First-principles data

Compound & Symmetry & System & Method & Remark & Theoretical energy gap [eV] & measured \\
\hline
Hf2CrIn & P4/mmm & (110) surface, 4.6 Å film & PBEsol+DMFT & - & 0.00 & - \\
CoPdAu$_{2}$Sn$_{4}$ & C2/m, No. 12 & (010) facet, thickness t = 4.1 Å & hybrid DFT (HSE06) & - & 0.00 & - \\
Nb$_{4}$V$_{2}$Mo$_{3}$ & P$\bar{3}$m1, No. 164 & (10$\bar{1}$0) facet, thickness t = 15.5 Å & hybrid DFT (HSE06) & - & 0.00 & - \\
Ta$_{2}$Mo & C2/m, No. 12 & (100) facet, thickness t = 4.0 Å & HSEsol & - & 0.00 & - \\
HfRh$_{3}$Ge$_{2}$ & P6$_{3}$/mmc, No. 194 & (10$\bar{1}$0) facet, thickness t = 11.0 Å & hybrid DFT (HSE06) & - & 0.00 & - \\
Na5HCl4 & R-3m & (11-20) surface, 3.9 Å film & PBEsol+D3 & - & 3.65 & - \\
AgSnSb & F$\bar{4}$3m, No. 216 & (110) facet, thickness t = 7.1 Å & DFT (PBEsol) & - & 0.00 & - \\
Pt$_{2}$ZnGe$_{2}$ & - & (11-20) film, around 9 Å in thickness, indices relative to the ordered structure's axes & HISS & - & 0.00 & - \\
CuAsSe$_{2}$ & - & (100) film, around 8 Å in thickness, indices relative to the ordered structure's axes & hybrid DFT (HSE06) & - & 0.88 & - \\
In$_{3}$Al$_{2}$As$_{4}$Sb & Imm2, No. 44 & (010) facet, thickness t = 4.3 Å & hybrid DFT (HSE06) & - & 1.74 & - \\
ZrInSn & Cmcm & - & HSEsol & - & 0.00 & - \\
Sr2Au2Bi & - & (110) film, about 14 Å thick (on the ordered crystal's own axes), with Ba for the outermost Sr & HISS & - & 0.00 & - \\
SrTiNiAs$_{2}$ & I$\bar{4}$m2, No. 119 & - & hybrid DFT (HSE06) & doubtful & 0.47 & - \\
4H-Ag & P63/mmc & (10-11) surface, 4.2 Å film & DFT (PBEsol) & - & 0.00 & bulk Ag (phase not stated): band gap 0 eV (a metal, no gap) \\
BaTiO$_{3}$ (barium titanate) & P2$_{1}$/m, No. 11 & (001) facet, thickness t = 6.3 Å & HISS & - & 5.83 & bulk BaTiO3 (P4mm): band gap 3.4 eV (bulk) \\
Fe2Rh6B & Fm-3m & (111) surface, 8.9 Å film & hybrid DFT (HSE06) & - & 0.00 & - \\
NiI$_{3}$ & R$\bar{3}$, No. 148 & sheet, layer count 1 & rVV10 & - & 0.00 & - \\
PtGeS & Pca2$_{1}$, No. 29 & (100) facet, thickness t = 8.8 Å & hybrid DFT (HSE06) & - & 0.47 & - \\
ZnAlGaSe$_{2}$S$_{2}$ & P222, No. 16 & - & DFT (LDA) & - & 1.70 & - \\
BaMnFeP$_{2}$ & I$\bar{4}$m2, No. 119 & (100) facet, thickness t = 5.7 Å & r2SCAN+rVV10 & - & 0.00 & - \\
K$_{2}$MnHgCl$_{6}$ & P$\bar{1}$, No. 2 & (110) facet, thickness t = 14.4 Å & HISS & not the ground state; doubtful: the cells may differ in a second way, such as a distortion that only some of them made, so their differences needn't come from the stated change & 4.70 & - \\
TiCl$_{2}$ (titanium dichloride) & R3m, No. 160 & sheet, N = 2 layers & rVV10 & - & 0.81 & - \\
Ti$_{2}$Ta$_{3}$Si$_{4}$ & P2$_{1}$/c, No. 14 & - & DFT (LDA) & - & 0.00 & - \\
Ag$_{4}$Al$_{3}$ & - & (100) film, ~11 Å thick ({211} of the parent cubic lattice) & hybrid DFT (HSE06) & - & 0.00 & - \\
Sc$_{4}$Ge$_{2}$O & I4/mmm, No. 139 & (100) facet, thickness t = 10.3 Å & hybrid DFT (HSE06) & - & 0.00 & - \\
Nb4SeS11 & Pm & - & MVS & - & 0.00 & - \\
CaMn$_{4}$Ge$_{6}$ & I$\bar{4}$2m, No. 121 & (001) facet, thickness t = 4.4 Å & DFT (r2SCAN) & - & 0.00 & - \\
Al$_{2}$Ga$_{3}$P$_{4}$As & Cm, No. 8 & - & hybrid DFT (HSE06) & - & 2.13 & - \\
Zr3Pt2PdZn3 & P-62m & (10-10) surface, 6.2 Å film & DFT (PBEsol) & - & 0.00 & - \\
TaMo$_{3}$Se$_{8}$ & Pm, No. 6 & - & r2SCAN-L & - & 0.00 & - \\
Al$_{4}$N$_{3}$P & Pm, No. 6 & - & DFT (LDA) & - & 0.53 & - \\
CdHg4SeTe4 & Imm2 & (100) surface, 9.1 Å film & hybrid DFT (HSE06) & - & 1.25 & - \\